Calculated properties

formula  symmetry  case  functional  remark  result  lab value
Cd2MgCaBa2P2As2  Cm, no. 8  -  MN12-SX  -  calculated Eg (direct) 1.385 eV  -
α-strontium monoaluminate  -  -0.5% equibiaxial strain in (010)  TM  -  photon energy at which the absorption coefficient reaches 10 μm⁻¹ 5.642 eV; optical reflectivity at a wavelength of 589 nm 7.405 %; 589 nm refractive index 1.748; 589 nm extinction coefficient 0.000; 193 nm refractive index 2.152; 193 nm extinction coefficient 0.280  unstrained SrAl2O4 (P21): refractive index 1.663 (at 589 nm, greatest principal value)
SrPdBr6  R-3m  -  PET-MAD-S 1.6 (machine-learned potential)  -  bulk modulus K 8 GPa  -
AgCaTeF  P4/nmm, no. 129  -  DFT-PBEsol  -  arithmetic mean of the Voigt and Reuss shear moduli 26.21 GPa; VRH-averaged elastic modulus E 68.69 GPa; C11 101.8 GPa; C12 42.04 GPa; C13 45.60 GPa  -
Hf2FeAl  P4/mmm  -  DFT-PBEsol  -  orbital magnetic moment of the most magnetic element 0.042 μB; VRH Poisson's ratio 0.359; longitudinal wave speed cL in a polycrystal 4.188 km s⁻¹; transverse elastic wave velocity in the polycrystal 1.964 km s⁻¹; θD^el 257.3 K  -
PbInScI6  P312, no. 149  -  DSH  -  calculated bandgap energy 3.2 eV  -
C4H7BrINTe2  Cc  +2% uniaxial strain along [001]  DFT-PBEsol  -  harmonic mean of the directional hole effective masses 2.435 m_0; E_strain 0.233 meV atom⁻¹; σ (uniaxial, tension positive) 0.203 GPa  -
C6H3I3  P212121  at 6 GPa  rVV10  doubtful  harmonic mean of the directional hole effective masses 0.993 m_0  -
SnAgPd2  P4/mmm, no. 123  -  MACE-MPA-0 (machine-learned potential)  -  C44 38.85 GPa; VRH Poisson's ratio 0.352; longitudinal wave speed cL in a polycrystal 3.823 km s⁻¹; transverse elastic wave velocity in the polycrystal 1.828 km s⁻¹; θD^el 235.8 K  -
Pb2La4O  I4/mmm, no. 139  -  DFT-PBEsol  -  cell volume per atom 29 Å³/atom  -
PtSnNbSe6  R3, no. 146  -  DFT-HSE06  -  calculated bandgap energy 0.0 eV  -
MnKRbF6  F-43m, no. 216  noncollinear tetrahedral spin configuration  DFT-PBEsol  -  maximum atom-resolved spin moment 2.699 μB; relative total energy (ferromagnetic start = 0) -0.861 meV per Mn atom  -